Calculated properties

| Compound | Space group | Theory | Result |
|---|---|---|---|
| NaCaHgSb | F-43m | r2SCAN+rVV10 | electron effective mass 0.22 m_0 |
| Sr2AcAlO5 | I4/mcm | r2SCAN with spin–orbit coupling | VB spin splitting 0.00 meV; valence-band linear Rashba/Dresselhaus spin-splitting coefficient 0.00 eV Å; conduction-electron spin splitting 0.00 meV; conduction-band spin-splitting coefficient α 0.00 eV Å |
| Mg2CdTe3 | Cc | r2SCAN+rVV10 shifted to the HSE06 gap | theoretical E_onset − Eg 0.03 eV; photon energy at which the direct absorption coefficient reaches 10 μm⁻¹ 3.54 eV; absorption coefficient at 589 nm from direct transitions 0.00 per μm; ideal solar conversion efficiency of a 0.5 micron thick PV cell without phonon-assisted absorption 7.9 % |
| K2NaSnAs2 | Ibam | r2SCAN+rVV10 | Fermi-level density of states 0.26 per eV per atom |
| Mn3ClF5 | Cmmm | HSE06 hybrid DFT | max. abs. magnetic moment per Mn atom (within atomic spheres) 4.31 Bohr magnetons |
| Li6MoN4 | P42/nmc | r2SCAN meta-GGA | avg. Bader charge (Li) 0.86 e; avg. Bader charge (Mo) 2.13 e; avg. Bader charge (N) -1.83 e |
| Hf2Pt9Bi | P4/mmm | r2SCAN meta-GGA | mean atomic volume 16.6 A^3/atom |
| Sc8Cu2Au | C2/m | r2SCAN meta-GGA | elastic stiffness C46 1.7 GPa |
| VRh | Cmmm | r2SCAN meta-GGA | 450 nm reflectance 62 %; 550 nm reflectance 61 %; 633 nm reflectance 63 %; 650 nm reflectance 63 % |
| MnAl2TeO8 | Cmmm | r2SCAN+U | conduction-band density-of-states effective mass 6.9 m_0; Nc at 300 K 4.5e+20 cm^-3; energy difference from the first conduction band to the next with the same spin 0.31 eV; mh 1.7 m_0; effective hole mass for density of states calculations 1.7 m_0; effective density of states in the valence band at 300 K 5.4e+19 cm^-3 |
| PdBrCl3 | P1 | r2SCAN+rVV10 | closest Pd–Cl contact distance 2.27 angstrom; shortest Br–Br bond length 2.45 angstrom |
| CuIrTeO6 | C2/c | r2SCAN+U | total magnetic moment per atom 0.22 μB/atom |
| SrSn2Se3 | P-3m1 | r2SCAN+rVV10 | energy separation between the two highest valence bands 1.59 eV |
| Sr2AuZn4Al3 | P-4m2 | r2SCAN meta-GGA | elastic stiffness C11 103 GPa; elastic stiffness C12 17.9 GPa; elastic stiffness C13 55.2 GPa; elastic stiffness C33 89.2 GPa; elastic stiffness C44 23.5 GPa; elastic stiffness C66 22.1 GPa |
| SrBi2O(BO3)2 | P63/m | r2SCAN+rVV10 | m* of holes parallel to the (001) plane 1.4 m_0; mh* (∥ c) 1.4 m_0 |
| RaTiTeO6 | P-31c | r2SCAN meta-GGA | principal component of the electric field gradient at the radium site -26.1 ×10²¹ V/m²; Ra quadrupolar asymmetry parameter ηQ 0.00; principal component of the electric field gradient at the titanium site 0.93 ×10²¹ V/m²; Ti quadrupolar asymmetry parameter ηQ 0.00; magnitude of the Ti quadrupole coupling constant 5.55 MHz; highest zero-field quadrupole resonance frequency of the Ti nuclei 1.19 MHz |